First-principles data

At the BEEF-vdW level, rhombohedral Ta$_2$W$_4$Mo (R$\bar{3}$m) (+0.8% uniaxial strain along [0001]) shows a density of states N(E) averaged over approximately E$_F$ ± 0.2 eV of 0.392 states/eV per atom, an E$_{strain}$ of 0.819 meV per atom and a σ$_{uniaxial}$ (tensile > 0) of 2.005 GPa.
According to MACE-MPA-0 (machine-learned potential), tetragonal yttrium niobate (I4$_1$/amd) has a softest optical mode frequency at q = 0 (negative if unstable) of 88.11 cm^-1.
According to TM, rhombohedral TaHfMoP$_3$ (R3) has an atomic volume of 15.7 Å^3/atom.
At the DFT-LDA level, tetragonal TaTi$_3$C$_2$N$_2$ (P4/mmm) (on the lattice of HfTi3C2N2) shows a density of states N(E) averaged over approximately E$_F$ ± 0.2 eV of 0.375 states/eV per atom.
At the SG4 level, hexagonal Ca$_2$Zn$_2$SiAs (P$\bar{6}$m2) shows an atomic volume of 20.8 Å^3/atom.
At the HSE level, trigonal Cd$_2$OSe (P3m1) (at 1 GPa) shows a calculated energy gap of 0.00 eV.
According to GGA-PBEsol, Ta6CN5 (P-6m2) has an elastic stiffness coefficient c$_{33}$ of 852.9 GPa, an elastic stiffness coefficient c$_{44}$ of 228.5 GPa, a ν$_H$ of 0.217, a speed of sound (longitudinal, polycrystalline) of 6.715 km s⁻¹, a shear sound speed (polycrystalline) of 4.037 km s⁻¹ and an elastic Debye temperature θ$_D$ of 602.8 K.
At the SCAN+rVV10 level, Mg2SnGeAs2P2 (C2) shows an effective mass of electrons of 0.13 mₑ.
According to SOGGA, tetragonal Ge$_3$Si$_{11}$ (I$\bar{4}$m2) has a calculated direct band gap of 0.343 eV.
At the r²SCAN level, tetragonal TiVNi$_2$Si$_4$ (P4/mmm) shows an atomic volume of 12.2 Å^3/atom.
At the r2SCAN+rVV10 level, cubic TiPtCu$_4$ (F$\bar{4}$3m) shows a calculated energy gap of 0.00 eV.
According to rVV10, monoclinic ordered Zr$_{0.5}$Ti$_{0.5}$Te$_2$ (C2/m) (at 2 GPa) has a softest optical mode frequency at q = 0 (negative if unstable) of 68.03 cm^-1.
At the GGA-PBEsol level, monoclinic Sr$_2$MgAlIn$_2$ (Cm) shows an atomic volume of 28.0 Å^3/atom.
According to r²SCAN, tetragonal TiPtZn (P4mm) has an atomic volume of 14.9 Å^3/atom.
At the r²SCAN level, trigonal CaMg$_2$BiAs (P3m1) shows an E$_f$ of -0.88 eV/atom.
According to rVV10, trigonal Ti$_2$MoS$_5$Se (P3m1) has an atomic volume of 19.5 Å^3/atom.